{"formula": "Ti4CSb2P", "sg": "P-3m1", "case": "neutral V_C, 32-atom cell", "xc": "DFT (r2SCAN)", "density of states N(E) averaged over approximately EF ± 0.4 eV [states/eV per atom]": 0.624}
{"formula": "B11 TiAu", "sg": "P4/nmm", "case": "Cu_Ti, 1 in 16", "xc": "r²SCAN+rVV10", "density of states N(E) averaged over approximately EF ± 0.4 eV [states/eV per atom]": 0.641}
{"formula": "β-Ta2N", "xc": "AM05", "density of states N(E) averaged over approximately EF ± 0.4 eV [states/eV per atom]": 0.371}
{"formula": "CoNi4Cu3", "sg": "P2/m", "case": "neutral Ni_Co, 32-atom cell", "xc": "hybrid DFT (HSE06)", "density of states N(E) averaged over approximately EF ± 0.4 eV [states/eV per atom]": 0.257, "spin polarization P close to the Fermi level [%]": -20.09, "net spin magnetization integrated over the cell [μ_B]": 20.04, "highest spin moment of any atom [μ_B]": 2.160}
{"formula": "CoPt3Ni2Cu2Al8", "sg": "I4mm", "xc": "DFT (PBEsol)", "density of states N(E) averaged over approximately EF ± 0.4 eV [states/eV per atom]": 0.343, "spin polarization P close to the Fermi level [%]": -1.95, "highest spin moment of any atom [μ_B]": 0.662, "mixing enthalpy with respect to P4mm Co2NiCuAl4 and P4mm Pt2NiCuAl4 [meV/atom]": -0.611}
{"formula": "TaVGe", "sg": "P4/nmm", "xc": "DFT (r2SCAN)", "density of states N(E) averaged over approximately EF ± 0.4 eV [states/eV per atom]": 0.533}
{"formula": "Cu5Al4", "sg": "I4/mmm", "xc": "BEEF-vdW", "density of states N(E) averaged over approximately EF ± 0.4 eV [states/eV per atom]": 0.307}
{"formula": "ScPd2In7", "sg": "I4/mmm", "xc": "hybrid DFT (HSE06)", "density of states N(E) averaged over approximately EF ± 0.4 eV [states/eV per atom]": 0.288}